Task: estimate the PET-MAD-S 1.6+D3(BJ) (machine-learned potential) result for Bi2Sb2Se3S3 (Pm, #6).
Answer: bulk modulus K 37 GPa

Q: What does DFT (PBEsol) give for MgIn2TiN4 (P-6m2, #187)?
A: The bulk modulus K is 152 GPa.

Q: What does DFT (PBEsol) give for ordered InSb0.5As0.5 (P-4m2, #115)?
A: The bulk modulus K is 49 GPa.

Q: What does DFT (r2SCAN) give for CsRbCd2Br6 (Fm-3m, #225)?
A: The bulk modulus K is 30 GPa.

Q: What does MACE-MPA-0 (machine-learned potential) give for La3Rh3SnSb2 (Amm2, #38)?
A: The bulk modulus K is 91 GPa.

Q: What does MACE-MPA-0 (machine-learned potential) give for cubic antiperovskite Ca3GeO (Pm-3m, #221)?
A: The bulk modulus K is 61 GPa.

Task: estimate the MACE-MPA-0 (machine-learned potential) result for Pt2CoNiCu4Al8 (Fmm2).
Answer: bulk modulus K 149 GPa

Q: What does DFT (PBE) give for HfZrCN (P3m1, #156)?
A: The bulk modulus K is 235 GPa.

Task: estimate the PET-OMat-S (machine-learned potential) result for Ru3TiAl2 (P-3m1).
Answer: bulk modulus K 199 GPa

Q: What does EAM (force field) give for Co2AgCu (Cm)?
A: The bulk modulus K is 140 GPa.

Task: estimate the PET-MAD-S 1.6 (machine-learned potential) result for L10 PdAu (P4/mmm).
Answer: bulk modulus K 141 GPa

Task: estimate the EAM (force field) result for Pt4Pd (C2/m, #12).
Answer: bulk modulus K 283 GPa

Q: What does PET-OMat-S (machine-learned potential) give for Sn2CGe (P63mc, #186)?
A: The bulk modulus K is 62 GPa.

Task: estimate the DFT (PBEsol) result for CaY2Te3Se (Pm, #6).
Answer: bulk modulus K 38 GPa

Task: estimate the PET-OMat-S (machine-learned potential) result for CsLaS2 (R-3m, #166).
Answer: bulk modulus K 36 GPa

Q: What does PBE+D3(BJ) give for Ga3SeS2 (C2/m, #12)?
A: The bulk modulus K is 33 GPa.

Task: estimate the DFT (r2SCAN) result for MnFe3 (Pm-3m, #221) (remark: doubtful).
Answer: bulk modulus K 315 GPa

Q: What does SevenNet-l3i5 (machine-learned potential) give for Ce3ZrO8 (Pm-3m, #221)?
A: The bulk modulus K is 188 GPa.

Task: estimate the PET-OMat-S (machine-learned potential) result for VMoCo4 (C2/m, #12).
Answer: bulk modulus K 204 GPa

Q: What does DFT (PBEsol) give for Li2AgCd (F-43m, #216)?
A: The bulk modulus K is 49 GPa.

Q: What does PET-OMAD-S (machine-learned potential) give for Zn6SSe5 (Cm, #8)?
A: The bulk modulus K is 64 GPa.

Q: What does EAM (force field) give for Pt3Ag2 (C2/m)?
A: The bulk modulus K is 230 GPa.

Q: What does PET-OMat-S (machine-learned potential) give for Ag3NbO4 (C2/c) (remark: doubtful: it relaxed to a cell whose proportions differ from the given one's by over 8%)?
A: The bulk modulus K is 45 GPa.

Q: What does SevenNet-0+D3(BJ) (machine-learned potential) give for NaH4PO5 (P21/m, #11)?
A: The bulk modulus K is 38 GPa.